DFT results

crystal; symmetry; case; method; remark; result
dried amorphous SiO2, with strained, exposed Si and 1.4 free OH per nm²; -; "C atom (in C4H10O3P; bonded to 2 H and 2 C; C-C 1.52 Å) of reacted BuPO3H2 (split into C4H10O3P (on Si) and H (on O)), coverage 0.69 per nm²"; r2SCAN ΔSCF on r2SCAN+rVV10 geometries; "not checked against measurements; one small patch, and a learned potential made the glass; the surface is metastable, as it has a lower form; other products may be lower"; "core-level C 1s binding-energy shift (relative to C bonded to 2 H and 2 C in gaseous BuPO3H2, 1.52 and 1.52 Å from its heavy neighbours) 0.01 eV; initial-state part of the C 1s shift (relative to C bonded to 2 H and 2 C in gaseous BuPO3H2, 1.52 and 1.52 Å from its heavy neighbours) 0.53 eV; final-state (screening) part of the C 1s shift (relative to C bonded to 2 H and 2 C in gaseous BuPO3H2, 1.52 and 1.52 Å from its heavy neighbours) -0.52 eV"
hydroxylated monoclinic HfO2(-111), with 2.3 terminal OH and 2.3 bridging OH per nm²; -; "C atom (in C12H30HfN3; bonded to 2 H, N and C; one of 5 alike) of the adsorbed product of the step O-H* + Hf(NEt2)4 → O-Hf(NEt2)3* + HNEt2, coverage 0.76 per nm²"; HSE06 ΔSCF on r2SCAN+rVV10 geometries; "not checked against measurements; the product may have lower forms"; core-level C 1s binding-energy shift (relative to C bonded to 2 H, N and C in gaseous Hf(NEt2)4) -0.05 eV
p(2×2)-O/Ir(111) (0.25 ML, fcc hollow); -; "C atom (bonded to 3 H and N; one of 8 alike) of intact adsorbed Hf(NMe2)4, surface coverage 0.98 nm⁻²"; RPBE ΔSCF on r2SCAN+rVV10 geometries; not checked against measurements; C 1s core-electron binding energy shift (ΔCEBE) from C attached to 3 H and one N in an isolated Hf(NMe2)4 molecule after adding the work function of the surface without adsorbate -0.99 eV
bare Ru(0001) surface; -; "C atom (bonded to H and 2 C; one of 2 alike) of intact adsorbed PhSH, surface coverage 0.99 nm⁻²"; PBEsol ΔSCF on r2SCAN+rVV10 geometries; "not checked against measurements; at best metastable, as a reacted form is lower"; core-level C 1s binding-energy shift (relative to C bonded to H and 2 C in gaseous PhSH, 1.39 and 1.39 Å from its heavy neighbours, after adding the adsorbate-free surface's work function) -0.37 eV
bare Mo(110) surface; -; "C atom (bonded to H, N and C, and to Mo of the surface; one of 2 alike) of intact adsorbed pyrrole, surface coverage 0.89 nm⁻²"; RPBE ΔSCF on r2SCAN+rVV10 geometries; not checked against measurements; core-level C 1s binding-energy shift (relative to C bonded to H, N and C in gaseous pyrrole, after adding the adsorbate-free surface's work function) -1.44 eV
alpha-Al2O3; R-3c; (C_O + C_O) complex, charge +2, atom: C with 1 C at 1.25 Å and 3 Al at 2.01 to 2.13 Å, part of the defect; r2SCAN ΔSCF; "such values missed their lab check; less sure, as charge may have moved towards the hole"; "C 1s core-level binding energy shift relative to substitutional C on the Al site in charge state +1 -7.00 eV; C 1s XPS shift due to final-state effects (referenced to carbon substituting for aluminum in the +1 charge state) -0.59 eV"
clean amorphous InGaZnO4 surface; -; "C atom (in C2H5; bonded to 2 H and C, and to Ga of the surface) of reacted AlEt3 (split into C4H10Al (on O) and C2H5 (on Ga)), surface coverage 0.86 nm⁻²"; HSE06 ΔSCF on r2SCAN+rVV10 geometries; "not checked against measurements; one small patch, and a learned potential made the glass; other products may be lower"; ΔBE(C 1s) vs. C bonded to 2 H, C and Al in AlEt3(g) 0.39 eV